DFT results

formula	space group	case	functional	result
TaNbWC3	P-62c	-	PET-OMat-S (machine-learned potential)	shear modulus (Hill average) 138.8 GPa; Young's modulus (Hill average) 358.4 GPa; highest zone-centre vibration of the computed cell 776.5 cm⁻¹; energy relative to the P-6 order 10.64 meV/atom
Cd4Hg2SSe5	P3m1	-0.8% biaxial strain in the (11-20) plane	PET-OMAD-S (machine-learned potential)	volume 27.6 Å³ per atom
As<sub>2</sub>Cr<sub>2</sub>I<sub>2</sub>V	C2/m, #12	+2.4% strain applied along the [001] axis	MACE-MPA-0 (machine-learned potential)	volume 24.6 Å³ per atom
Fe<sub>2</sub>Ni<sub>3</sub>Pt<sub>3</sub>	Cmmm, #65	under an applied pressure of 20 GPa	GGA-PBE	net magnetic moment 1.16 μB per atom